Calculated properties

Compound & System & Theory & Remark & Local magnetic moment of the ejected fragment (atomic spheres) at 23.04 fs [μ_B] & Local magnetic moment of the ejected fragment (atomic spheres) at 53.04 fs [μ_B] & Local magnetic moment of the ejected fragment (atomic spheres) at 89.04 fs [μ_B] & Local magnetic moment of the ejected fragment (atomic spheres) at 140.04 fs [μ_B] & Local magnetic moment of the ejected fragment (atomic spheres) at 212.04 fs [μ_B] & Local magnetic moment of the ejected fragment (atomic spheres) at 314.03 fs [μ_B] \\
\hline
rearranged form of amorphous HfO2 with F, then modified (O replaced by 2 F: 5.0 per nm²) & recoil ejection of HfF5 from the surface, kick along the outward normal to the group HfF5 as a whole with ligands that it shared with its neighbours, which has 2 Hf-F and 4 F-Hf bonds to the surface and whose Hf lies 1.82 Å below the highest atom, 1.19 nm² cell at 0 K, one trajectory after a recoil of 7.741 eV, the departing fragment being the kicked atoms with any ligands that hung on them, less any that have broken away & r²SCAN molecular dynamics & may be off, as the trajectory didn't conserve energy well; a learned potential made the glass & 0.00 & 0.00 & 0.00 & 0.00 & 0.00 & 0.00 \\